Calculated properties

PBEsol predicts that Cu2Pt3Fe4 (No. 12) has an average volume per atom of 12.8 Å^3/atom.
PBEsol gives Tl2SeI4 (No. 139) an average volume per atom of 39.2 Å^3/atom.
HSE06 predicts that Cu4Ac4O4SeS3 (No. 107) has an average volume per atom of 18.6 Å^3/atom.
HSE06 gives Li5NaO6 (No. 155) an average volume per atom of 9.2 Å^3/atom.